compound & space group & system & theory & result \\
\hline
Cd$_{6}$SnS$_{3}$Se$_{4}$ & Cm, #8 & -2% biaxial strain in the (001) plane & r2SCAN & longest Se–neighbour distance in the first coordination sphere 2.949 Å; lattice strain perpendicular to the (001) planes 1.869 % \\
Se (selenium) & Cmme, #67 & at 6 GPa & r2SCAN+D3(BJ) & longest Se–neighbour distance in the first coordination sphere 2.225 Å; volume change -27.21 % \\
Zr$_{3}$Se & Cmcm, #63 & - & r2SCAN & longest Se–neighbour distance in the first coordination sphere 2.945 Å \\
CdHg$_{2}$S$_{2}$Se & Cmc2$_{1}$, #36 & at 3 GPa & HSE06 & longest Se–neighbour distance in the first coordination sphere 2.631 Å; volume change -4.699 % \\
ordered TaSe$_{0.25}$S$_{2.75}$ & Pm, #6 & -1% biaxial strain in the (010) plane & r2SCAN+D3(BJ) & longest Se–neighbour distance in the first coordination sphere 2.625 Å; lattice strain perpendicular to the (010) planes 0.269 % \\
Cd4Se3Te & Cm & +2.4% biaxial strain in the (100) plane & r2SCAN & longest Se–neighbour distance in the first coordination sphere 2.724 Å; lattice strain perpendicular to the (100) planes -2.089 % \\
Hf$_{5}$PbSe$_{8}$ & C2/m, #12 & -2% biaxial strain in the (100) plane & r2SCAN+rVV10 & longest Se–neighbour distance in the first coordination sphere 3.117 Å; lattice strain perpendicular to the (100) planes 1.458 % \\
TiSe$_{3}$ (titanium triselenide) & Cmcm, #63 & +1.2% biaxial strain in the (010) plane & r2SCAN+D3(BJ) & longest Se–neighbour distance in the first coordination sphere 3.055 Å; lattice strain perpendicular to the (010) planes -0.517 % \\